Q: What does GGA-PBEsol give for a single W adatom at a B step (with a triangular microfacet) of Cu(111) (remark: the same calculation in r2SCAN+rVV10 missed its lab check on metal adatoms; the adatom is metastable, as it's lower once it enters or rearranges the surface; functionals disagree on its spin)?
A: The E$_{ads}$(step foot) relative to the gas-phase atom (negative = exothermic) is -4.983 eV.

Q: What does r2SCAN+rVV10 give for one Cr adatom at the triangular-microfaceted B step of the Al(111) surface (remark: this method missed its lab check on metal adatoms; the adatom is metastable, as it's lower once it enters or rearranges the surface)?
A: The E$_{ads}$(step foot) relative to the gas-phase atom (negative = exothermic) is -2.849 eV.